Simulation summary

compound	case	theory	remark	O 1s core-level shift (CLS) from the mean O binding energy in the pristine film [eV]
amorphous InGaZnO4	O atom (neighbours Ga at 1.85 Å (which has 4 O), In at 2.09 Å (5 O), In at 2.23 Å (5 O); 2.83 Å from the defect) at an O vacancy (charge +2; the missing O was bonded to 3 In and 1 Ga; nearest metals In at 2.2 Å, Ga at 2.2 Å, In at 2.4 Å, In at 2.9 Å and Zn at 3.5 Å)	LAK ΔSCF on r2SCAN geometries	not checked against measurements; a learned potential made the glass; without the cell's charged background, about 0.2 eV higher per unit of positive charge	0.39